Computed values

With r2SCAN meta-GGA, we obtain for Tc2Ge (space group I4/mmm) a mean formation energy of a set of vacancies of 1.07 eV.
With r2SCAN meta-GGA, we obtain for AcN (space group P6_3mc) a bulk elastic modulus of 80 GPa.
Calculations on SnGeTe2 (space group Pm) with HSE06 hybrid DFT yield a calculated bandgap of 0.33 eV.
With r2SCAN meta-GGA, we obtain for Zn3Hf3C(110) surface (space group Fd-3m) a work function of 3.59 eV.